Calculated properties

initially clean amorphous InGaZnO$_{4}$ after adsorption of 12.0 HF/nm², 1.16 nm² slab cell | r²SCAN+rVV10 (remark: a rebuilt layer, which a real surface needn't reach; from a provisional projection; one patch of a glass that a learned potential made) | mean ICOHP of the intact back bonds to O before the modification (surface In bonded to 3 F of the added atoms): -4.45 eV | mean ICOHP of the intact back bonds to O after the modification (surface In bonded to 3 F of the added atoms): -3.87 eV
amorphous HfO$_{2}$ with an initial OH density of 6.7 × 10¹⁴ cm⁻², after adsorbing 3.3 × 10¹⁴ HF cm⁻², 1.20 nm² slab cell | r²SCAN+rVV10 (remark: a rebuilt layer, which a real surface needn't reach; from a provisional projection; one patch of a glass that a learned potential made) | mean ICOHP of the intact back bonds to O before the modification (surface Hf bonded to 1 F of the added atoms): -4.78 eV | mean ICOHP of the intact back bonds to O after the modification (surface Hf bonded to 1 F of the added atoms): -4.94 eV
initially bare monoclinic ZrO2(-111), after adsorbing 1.5 HBr per nm², 1.33 nm² cell | r²SCAN+rVV10 (remark: from a provisional projection) | mean ICOHP of the intact back bonds to O before the modification (surface Zr bonded to 1 Br of the added atoms): -4.45 eV | mean ICOHP of the intact back bonds to O after the modification (surface Zr bonded to 1 Br of the added atoms): -3.98 eV
α-quartz SiO$_{2}$(0001) with a geminal silanol density of 9.7 nm⁻², after 3.5 nm⁻² of surface OH was swapped for F, 1.44 nm² slab cell | r²SCAN+rVV10 (remark: from a provisional projection) | mean ICOHP of the intact back bonds to O before the modification (surface Si bonded to 1 F of the added atoms): -8.92 eV | mean ICOHP of the intact back bonds to O after the modification (surface Si bonded to 1 F of the added atoms): -9.07 eV
initially bare anatase TiO2(101), after replacing 0.9 O per nm² by 2 Cl each, 1.16 nm² cell | r²SCAN+rVV10 (remark: from a provisional projection) | mean ICOHP of the intact back bonds to O before the modification (surface Ti bonded to 1 Cl of the added atoms): -4.33 eV | mean ICOHP of the intact back bonds to O after the modification (surface Ti bonded to 1 Cl of the added atoms): -4.39 eV
restructured clean β-Ga$_{2}$O$_{3}$(010) after O-to-Cl exchange of 5.1 O nm⁻² at 2 Cl per O removed, 1.37 nm² slab cell | r²SCAN+rVV10 (remark: a rebuilt layer, which a real surface needn't reach; from a provisional projection) | mean ICOHP of the intact back bonds to O before the modification (surface Ga bonded to 1 Cl of the added atoms): -4.98 eV | mean ICOHP of the intact back bonds to O after the modification (surface Ga bonded to 1 Cl of the added atoms): -5.33 eV
a rearranged form of amorphous Al2O3 with F, after adsorbing 7.2 HF per nm², 1.11 nm² cell | r²SCAN+rVV10 (remark: a rebuilt layer, which a real surface needn't reach; from a provisional projection; one patch of a glass that a learned potential made) | mean ICOHP of the intact back bonds to O before the modification (surface Al bonded to 1 F of the added atoms): -5.45 eV | mean ICOHP of the intact back bonds to O after the modification (surface Al bonded to 1 F of the added atoms): -5.53 eV
initially bare wurtzite ZnO(10$\bar{1}$0) after substituting 2 Br for each of 6.0 O per nm², 1.34 nm² slab cell | r²SCAN+rVV10 (remark: from a provisional projection) | mean ICOHP of the intact back bonds to O before the modification (surface Zn bonded to 1 Br of the added atoms): -2.14 eV | mean ICOHP of the intact back bonds to O after the modification (surface Zn bonded to 1 Br of the added atoms): -2.04 eV
hydroxylated rutile SnO2(110), with 4.7 terminal OH and 4.7 bridging OH per nm², after adsorbing 4.7 HCl per nm², 1.29 nm² cell | r²SCAN+rVV10 (remark: from a provisional projection; sensitive to the slab's thickness) | mean ICOHP of the intact back bonds to O before the modification (surface Sn bonded to 1 Cl of the added atoms): -4.54 eV | mean ICOHP of the intact back bonds to O after the modification (surface Sn bonded to 1 Cl of the added atoms): -4.51 eV
chlorine-modified In$_{2}$O$_{3}$(111) (bixbyite, bare starting surface, 0.6 substitutions/nm², each replacing one O with 2 Cl), 1.78 nm² slab cell | r²SCAN+rVV10 (remark: from a provisional projection) | mean ICOHP of the intact back bonds to O before the modification (surface In bonded to 1 Cl of the added atoms): -3.39 eV | mean ICOHP of the intact back bonds to O after the modification (surface In bonded to 1 Cl of the added atoms): -3.54 eV